Calculated properties

Crystal & Symmetry & System & Theory & Remark & Result \\
\hline
Ru & P6_3/mmc & Ti_Ru-C_i pair, 2.07 Å pair in a 96-site cell, 4 host atoms common to both first shells, C–Ru coordination number 5 & r2SCAN meta-GGA & - & change in the relaxation volume on pairing -0.6 Å³; largest displacement of a host atom 0.12 Å; Bader charge of Ti 1.46 e; shortest Ti-Ru distance 2.55 Å; displacement of Ti off the lattice site 0.14 Å; Bader charge of C -0.96 e \\
melt-quenched amorphous InGaZnO4 (quench rate 270 K/ps) & - & O atom (bonded to 2 Ga; 3.40 Å from the defect) at an O vacancy (charge +2; the missing O was bonded to 1 In and 2 Ga; nearest metals Ga at 1.6 Å, Ga at 2.1 Å, In at 2.3 Å, In at 3.3 Å and Zn at 3.6 Å) & r2SCAN meta-GGA & such values missed their lab check; a learned potential made the glass; includes a lasting rearrangement of the glass & quadrupole coupling C_Q of ¹⁷O -4.79 MHz; field-gradient asymmetry η 0.86 \\
gas-phase ligand-exchange reaction TiBr4 + SiH(CH3)3 → TiHBr3 + SiBr(CH3)3 & - & - & ωB97M-V//ωB97X-D3(BJ) & - & Eckart tunneling factor at the highest transition state (100 °C) 1; Eckart tunneling factor at the highest transition state (200 °C) 1; Eckart tunneling factor at the highest transition state (300 °C) 1; Eckart tunneling factor at the highest transition state (400 °C) 1 \\
W(NtBu)2(NMe2)2 adsorbed on amorphous SiO2 with 4.1 Si-CH3 per nm² & - & associative (non-dissociative) adsorption at 0.34 nm⁻² & r2SCAN+rVV10 & one small patch, and a learned potential made the glass & net Bader charge on the adsorbate 0.02 e; vacuum level shift on adsorption 0.04 eV \\
isolated system of one neutral oxygen atom and one neutral arsenic atom & - & lowest potential curve found, separated-atom asymptote set to zero & scalar-relativistic CCSD(T) & not checked against measurements & interaction energy (1 Å apart) 33.62 eV; interaction energy (1.1 Å apart) 16.03 eV; interaction energy (1.2 Å apart) 5.826 eV; interaction energy (1.3 Å apart) 0.119 eV; interaction energy (1.4 Å apart) -2.881 eV \\
gaseous MgH(NH2) & - & name: amidohydridomagnesium & ωB97M-V//ωB97X-D3(BJ) & the ion is at best metastable & Mg 3s share of the extra electron's orbital in the relaxed anion 40 %; H 1s share of the extra electron's orbital in the relaxed anion 13 %; share of the extra electron's orbital in the relaxed anion that lies outside the free atoms' occupied shells 44 %; root-mean-square radius of the extra electron's orbital in the relaxed anion 2.8 Å \\
In-Ga-Zn oxide (amorphous, 3:1:1 metal atomic ratio) & - & O atom (bonded to 2 In and 1 Ga; to 2 In, 1 Ga and 1 Zn without the defect; 2.44 Å from the defect) at interstitial H (charge +1; as a hydroxyl; nearest metals In at 2.4 Å, In at 2.5 Å, In at 2.6 Å, Ga at 3.1 Å and In at 3.1 Å) & LAK on r2SCAN geometries & such values missed their lab check; a learned potential made the glass & quadrupole coupling C_Q of ¹⁷O 3.16 MHz \\
Al(CH3O)Cl2 on Al-terminated Al3Ta(110) & - & - & rev-vdW-DF2 & - & C-O bond length within the adsorbate 1.44 Å; longest Al-Cl bond length within the adsorbate 2.33 Å \\